{"compound": "Mg2O3Zn", "space_group": "No. 139", "method": "LDA", "calculated energy gap [eV]": 2.28}
{"compound": "HgO", "space_group": "R3m", "observed": "HgO (Pnma): band gap = 2.21 eV (300 K)", "method": "r2SCAN", "calculated energy gap [eV]": 0.00}